First-principles data

Ga5InP2As4 in R3 by PBEsol => hole mass (harmonic mean over directions) 0.115 m_e